Computed values

[r2SCAN+U] NaVW2O8 (P2/c): magnetic moment = 0.00 μ_B/atom
[r2SCAN+rVV10] FrAt (Pm-3m): magnetic moment = 0.00 μ_B/atom
[r2SCAN+U+rVV10] FeTiO3 (Cc): magnetic moment = 0.00 μ_B/atom
[r2SCAN+U+rVV10] ScTi4Cl10 (P1): magnetic moment = 0.00 μ_B/atom
[r2SCAN meta-GGA] V2ReO6 (P42/mnm): magnetic moment = 0.56 μ_B/atom
[r2SCAN meta-GGA] Sr3EuO4 (Cmmm): magnetic moment = 0.88 μ_B/atom
[r2SCAN meta-GGA] Sr4ZrRu3O12 (P21/c): magnetic moment = 0.30 μ_B/atom
[r2SCAN meta-GGA] MgBe3SiC3 (P21/m): magnetic moment = 0.00 μ_B/atom